RPBE-D3//r²SCAN+rVV10 predicts that XeF2/β-Si3N4(0001) with 6.0 OH and 6.0 NH per nm² (coverage 0.67 per nm², intact) (remark: not checked against measurements; the surface is metastable, as it has a lower form; at best metastable, as a reacted form is lower in r2SCAN+rVV10) has an adsorption energy (negative if bound) of -0.35 eV.

ωB97M-V//r²SCAN+rVV10 gives SO2 on Si(111) whose top Si atoms each carry one H (coverage 0.87 per nm², intact) (remark: not checked against measurements) an adsorption energy (negative if bound) of -0.17 eV.